DFT results

Compound  Symmetry  System  Functional  Remark  Result
Mo2Co5Ni  Amm2  -  SevenNet-l3i5 (machine-learned potential)  -  G_Hill 69.05 GPa; isotropic Young's modulus in the Voigt–Reuss–Hill (VRH) scheme 189.3 GPa; Poisson's ratio (Hill) 0.371; longitudinal wave velocity of the polycrystalline aggregate 5.881 km/s; polycrystalline transverse sound velocity 2.662 km/s; elastic-constant Debye temperature TD 394.6 K
Sc6TeO12  R-3  -  SOGGA11  doubtful  electron band mass 2.34 mₑ
TaW3Se8  Pmm2  (010) in-plane biaxial strain of +1.6%  r2SCAN+D3(BJ)  -  mean density of states in a window of roughly ±0.4 eV centred on EF 0.260 states/eV per atom; strain energy per atom 7.399 meV/atom; mean biaxial stress (tension positive) 3.518 GPa
Ta6V2Au  Immm  -  PET-OMAD-S (machine-learned potential)  -  minimum optical phonon frequency ω_min at the Γ point (imaginary modes negative) 41.98 1/cm
Sc2O  P-3m1  -  r2SCAN  -  mean density of states in a window of roughly ±0.2 eV centred on EF 0.899 states/eV per atom; avg. Fermi velocity vF 2.714 10⁵ m/s; G_Hill 57.21 GPa; isotropic Young's modulus in the Voigt–Reuss–Hill (VRH) scheme 146.7 GPa; C11 226.5 GPa; C12 42.78 GPa
Hg2Mg3S4Se  R3m  +1.5% [11-20]/[0001] shear strain  PBEsol  -  hole effective mass mh* harmonically averaged over directions 0.248 mₑ; strain energy per atom 0.248 meV/atom; shear stress σs 0.219 GPa
Eu2BiSb2  Immm  -  PBEsol+U+SOC  -  net magnetization 2.80 Bohr magnetons per atom
Ni4Ag5  I4/mmm  -  r2SCAN  -  V/N 14.4 Å³/atom